First-principles data

compound; system; method; remark; gain of s electrons in the atom's sphere (relative to the same atom without the defect)
In-Ga-Zn oxide (amorphous, 2:3:1 metal atomic ratio); "In atom (with a share of the trapped electrons; neighbours O at 2.09, 2.16, 2.31 and 2.54 Å; nearest metal In at 2.83 Å; 4.63 Å from the defect) at interstitial H (charge -1; as a hydroxyl; nearest metals In at 2.6 Å, Ga at 2.6 Å, In at 2.7 Å, Ga at 2.8 Å and In at 2.8 Å)"; DFT (r2SCAN); "a learned potential made the glass; metals trap two of the electrons, and in HSE06 such forms are almost never as stable as charge +1; includes a lasting rearrangement of the glass"; 0.12